[r²SCAN+rVV10] a 2-atom Ir cluster on Rh(111), lowest form found, unreacted with the surface (remark: this method missed its lab check; the slab's magnetism may be an artefact): binding energy per atom against isolated adatoms (positive if bound) = 0.44 eV, energy to detach one atom as an isolated adatom = 0.89 eV, energy per atom relative to the bulk metal = 1.97 eV, binding energy per atom against free atoms (positive if bound) = 5.60 eV